Simulation summary

Within r2SCAN+rVV10, Ag1 In4 Sb1 Se8 (space group R3m) is found to have an energy of formation of -0.54 eV per atom.
Ac1 As1 Co1 O6 (space group C2) was studied in r2SCAN+U, where its energy of formation equals -2.06 eV per atom.
Within r2SCAN+U+rVV10, NH4CoPO4·H2O (space group Pmn21) is found to have an energy of formation of -1.34 eV per atom.
Within r²SCAN, BaMg2Ni (space group Cmcm) is found to have an energy of formation of -0.03 eV per atom.
Within r2SCAN+rVV10, Cl8 Eu1 Tl2 (space group P2/c) is found to have an energy of formation of -1.45 eV per atom.
Within r2SCAN+rVV10, C18H12F4N2S2 (space group P21/c) is found to have an energy of formation of -0.16 eV per atom.
Ag8 As1 (space group I4/mmm) was studied in r²SCAN, where its energy of formation equals 0.05 eV per atom.
Within r2SCAN+rVV10, Li3 Ra1 Sb2 (space group C2/m) is found to have an energy of formation of -0.87 eV per atom.
Within r²SCAN, Y12ScC7 (space group R-3) is found to have an energy of formation of -0.37 eV per atom.
Within r²SCAN, Fe1 Ga3 Ta2 (space group P6_3/mmc) is found to have an energy of formation of -0.26 eV per atom.
Within r²SCAN, MgInGa2 (space group P4/mmm) is found to have an energy of formation of -0.02 eV per atom.
Within r2SCAN+rVV10, Li1 Ra1 Sb1 (space group P6_3/mmc) is found to have an energy of formation of -1.05 eV per atom.